Calculated properties

NaHgP (P6₃mc, no. 186)
functional: PET-OMAD-S (machine-learned potential)
second-order elastic constant C44: 5.98 GPa
ν (Hill average): 0.283